HfO2 in the monoclinic P21/c phase, Sc substituting on 3.12% of cation sites and F on 1.56% of anion sites, zero pressure, one Hf31ScO63F SQS
functional: HSE
remark: not checked against measurements
shortest axis of the pseudocubic unit cell: 5.129 Å
median of the three pseudocubic lattice parameters: 5.171 Å
max(apc, bpc, cpc): 5.303 Å

fully strained Si0.5Ge0.5(001)-(2×1) on the Si lattice, Cl-covered, in-plane strain −2.0%, reaction H(g) + Cl* → HCl(g) (abstraction by a radical) at a surface Si atom, cell cross-section 2.36 nm² parallel to the surface
functional: rev-vdW-DF2//r2SCAN+rVV10
remark: r2SCAN+rVV10 missed its lab check on barriers; one random arrangement of the alloy
energy barrier measured from the adsorbed state: 0.12 eV
energy of the transition state above the separated reactants: 0.08 eV
reverse barrier from the adsorbed products: 0.86 eV
overall kinetic barrier for reaction and desorption (largest cumulative climb between any state and a later one): 0.28 eV

elemental silicon, Nb at an interstitial site (Nb_i), lowest formation energy configuration for each q
functional: HSE
change in charged-state formation energy at EF = VBM, q = +2, hydrostatic ΔV/V = -1.5%: 114 meV
change in charged-state formation energy at EF = VBM, q = +2, hydrostatic ΔV/V = +1.5%: -108 meV
strain-induced change in formation energy of the defect in charge state +2 with the Fermi level at the valence band maximum, most favourable orientation, (001) biaxial strain of -2%: 382 meV
strain-induced change in formation energy of the defect in charge state +2 with the Fermi level at the valence band maximum, most favourable orientation, (001) biaxial strain of +2%: 156 meV
change in defect formation energy at -1% strain under uniaxial stress along [110] for charge state +2, most favorable orientation, Fermi level at the VBM: 190 meV
change in defect formation energy at +1% strain under uniaxial stress along [110] for charge state +2, most favorable orientation, Fermi level at the VBM: 34 meV

pair of neutral S and Sb atoms in vacuum, energies in the center-of-mass system, collision at zero impact parameter, lowest state found
functional: scalar-relativistic r2SCAN
remark: not checked against measurements
classical turning point at 1000 eV: 0.576 Å
classical turning point at 3000 eV: 0.3881 Å